Simulation summary

Within PBEsol+D4, Cs3SeO4F [P-43m] (on the lattice of Cs3TeO4F) is found to have a calculated band gap of 3.98 eV.
Within r2SCAN+D3(BJ)-ATM+SOC, AlBaFSi [P4/nmm] is found to have a calculated band gap of 0.00 eV.
chalcopyrite CdGeP2 (biaxially strained by -2% in the (110) plane) was studied in r²SCAN (remark: without LO-TO splitting), where its top optical phonon equals 398 cm-1.
In experiments on unstrained PbSe (Fm-3m), the zone-centre TO phonon is 44 cm⁻¹ (300 K). Within vdW-DF-cx, B1 PbSe (biaxially strained by +0.5% in the (110) plane) (remark: without LO-TO splitting) is found to have a top optical phonon of 61 cm-1.
Within HSE06, ordered In0.25Al0.75As0.75P0.25 [Pm] is found to have a calculated band gap of 1.77 eV.
Within vdW-DF-C09, AgSc2AsSe2 [I-4m2] is found to have a volume of 27.2 Å³/atom.
In the lab, BaO4W (I41/a) shows a formation enthalpy of -407.7 kcal/mol (298 K). Within r²SCAN, BaO4W [I4_1/amd] is found to have an energy of formation of -2.84 eV/atom.
Within LDA, BiCu2GaO6 [R3] (remark: doubtful: it includes the strain energy of another functional's geometry) is found to have an energy of formation of -1.29 eV/atom.
Within SevenNet-0+D3(BJ) (machine-learned potential), ScAsO3 [R3m] is found to have an elastic constant C44 of 22.78 GPa, a Poisson's ratio (Hill average) of 0.351, a longitudinal speed of sound in a polycrystal of 5.778 km/s, a transverse speed of sound in a polycrystal of 2.771 km/s and an elastic Debye temperature of 380.2 K.
Within GGA-PBEsol, Al3As2Sb [P31m] is found to have a mean electron mass of 0.12 m_e.
Within r2SCAN+rVV10, CuK4P2S8 [P-1] is found to have a largest spin moment on one atom of 0.393 μB.
CGeSi [P3m1] (at a pressure of 12 GPa) was studied in GFN1-xTB (tight binding), where its volume equals 14.0 Å³/atom.